formula & system & functional & remark & gas-phase electronic contribution to the activation free energy at 25 °C [kJ mol⁻¹] & contribution of implicit solvation to the free energy of activation at 25 °C [kJ mol⁻¹] & zero-point vibrational energy (ZPVE) contribution to the Gibbs energy of activation at 25 °C [kJ mol⁻¹] & thermal enthalpy contribution to the Gibbs free energy of activation at 25 °C [kJ mol⁻¹] & entropic contribution (−TΔS‡) to the Gibbs free energy of activation at 25 °C [kJ mol⁻¹] \\
\hline
the aqueous oxidation of the Si-Ge bond of Si(OH)3-GeH3 (a cluster model of SiGe) by H2SO5 & 3 further explicit waters, etchant at 1 mol/L, its parts already together, multistep oxidation & ωB97M-V/SMD//B3LYP-D4 & this method missed its lab check; ωB97M-V's barriers for Ge and SiGe are far above those from measured etch rates & 43.5 & -19.7 & 4.8 & -1.2 & 56.7 \\
HCl attack on a Sn(OH)-OSnOH cluster representing SnO with Sn–O bond rupture in aqueous medium & 3 additional explicit water molecules, 1 M preassociated etchant, incoming ligand binds to the metal first & ωB97M-V/SMD//B3LYP-D4 & this method missed its lab check; rough, as its top isn't a saddle; the metal has fewer neighbors than in many solids, so may react far more easily than its film; the metal may hold too few waters; ωB97M-V's barriers on metals are below measured ones; forms with a further bridge, which can be much lower, were left out & 40.0 & -3.9 & -11.5 & 1.3 & -4.2 \\